Computed values

formula & symmetry & system & theory & remark & result \\
\hline
tetragonal iron disilicide & - & Na on the Fe site (Na$_{\mathrm{Fe}}$), with 25% sodium & r²SCAN+SOC & - & average DOS within approximately ±0.4 eV of the Fermi level 0.220 states/eV per atom; net magnetic moment of the simulation cell (spin only) 2.993 μB; maximum atom-resolved spin moment 1.302 μB; magnitude of the largest atomic orbital magnetic moment 0.009 μB \\
Ba$_{2}$PdZn$_{4}$Ge$_{3}$ & C222 & In on the Zn site (In$_{\mathrm{Zn}}$) (site 1 of 3), substitution level 1/12 & DFT-HSE06 & - & average DOS within approximately ±0.4 eV of the Fermi level 0.206 states/eV per atom \\
Sc$_{8}$As$_{3}$PTe$_{3}$ & R$\bar{3}$m & neutral Sc vacancy (V$_{\mathrm{Sc}}$) (5-fold site), 30-atom supercell & DFT-PBEsol & doubtful: the average over energy may be far from the value at the Fermi level itself, and can even change the other way & average DOS within approximately ±0.4 eV of the Fermi level 0.546 states/eV per atom \\
RhPdIn$_{2}$ & P4/mmm & - & LAK & - & average DOS within approximately ±0.4 eV of the Fermi level 0.397 states/eV per atom \\